Within RPBE//r²SCAN+rVV10, the etch step (*O)3SiF + HF(g) + NH3(g) → (*O)2SiF2 + *OH + NH3(g) (HF breaking the Si-O back bond, with NH3 as the proton's relay) on amorphous SiO₂ with 1.4 × 10¹⁴ free OH groups/cm² (Si center, neighbors before reaction F (1.58 Å), O (1.62 Å), O (1.64 Å) and O (1.66 Å), scission of the 1.66 Å bond, 1.45 nm² cell) (remark: r2SCAN+rVV10 missed its lab check on barriers; a barrierless path may exist; a higher saddle may lie on the way; one patch of a glass that a learned potential made; one site of one small amorphous model; the saddle covers only a later part of the step; the saddle covers only part of the step; the surface is metastable, as it has a lower form) is found to have a reverse barrier (from the adsorbed products) of 1.02 eV.

Within PBEsol on HSE06 geometries, C on O's site next to Sc on Hf's site in monoclinic HfO2 in P21/c (charge +1, spin 1, on the O site with 3 Hf at a mean 2.08 Å, about C1 symmetry, nucleus: Hf with 7 O at 2.03 to 2.32 Å, 3.16 Å from the atom with the most spin) (remark: the ground state is unsure; the isotropic part lacks core polarization) is found to have an isotropic ¹⁷⁷Hf hyperfine coupling a of 19.4 MHz and an axial ¹⁷⁷Hf hyperfine coupling b (A∥ = a + 2b) of 1.32 MHz.